First-principles data

Crystal, Space group, System, Method, Remark, Result
β-Ga2O3, C2/m, "Li on Ga's site next to interstitial H, charge +1, spin 1, on the Ga site with 4 O at a mean 1.84 Å, about Cs symmetry, nucleus: Ga with 4 O at 1.82 to 1.89 Å, 1.89 Å from the atom with the most spin, mean of 2 alike", r²SCAN on HSE06 geometries, "the sign means little, as η is near 1", e²qQ/h for ⁶⁹Ga 20.7 MHz
gallium nitride, -, "O_N–Fe_Ga center, charge +1, spin 5/2, about Cs symmetry, nucleus: Ga with 4 N at 1.94 to 1.95 Å, 3.2 Å from the atom with the most spin, mean of 2 alike", HSE06, -, e²qQ/h for ⁶⁹Ga -4.39 MHz; η_Q 0.74; Voronoi spin population of the atom 0.011 electrons; net s-electron spin within the atom's projector augmented-wave sphere 0.002 electrons; atomic p spin population ρ_p (PAW sphere) 0.005 electrons; atomic d spin population ρ_d (PAW sphere) 0.004 electrons
theta-alumina, -, "N_O–Ga_Al center, charge 0, spin 1/2, on the Al site with 4 O at a mean 1.77 Å and the O site with 3 Al at a mean 1.79 Å, about C1 symmetry, nucleus: Ga with 3 O at 1.82 to 1.86 Å and 1 N at 1.85 Å, part of the defect, 1.85 Å from the atom with the most spin", r²SCAN on HSE06 geometries, -, e²qQ/h for ⁶⁹Ga 20.9 MHz; Voronoi spin population of the atom -0.001 electrons
IGZO, "P2/m, No. 10", "Zn_Ga–W_In center, Ga and Zn ordered in rows, charge 0, spin 1, on the In site with 6 O at a mean 2.19 Å, about Cs symmetry, nucleus: Ga with 5 O at 1.86 to 2.16 Å, 3.6 Å from the atom with the most spin", r²SCAN on HSE06 geometries, sensitive to the k-mesh, e²qQ/h for ⁶⁹Ga 14.3 MHz; Voronoi spin population of the atom 0.001 electrons